{"compound": "Ta2C (tantalum hemicarbide)", "space_group": "Fd-3m", "method": "PET-OMat-S (machine-learned potential)", "remark": "doubtful: the cell is unstable against strain in DFT", "bulk modulus [GPa]": 237}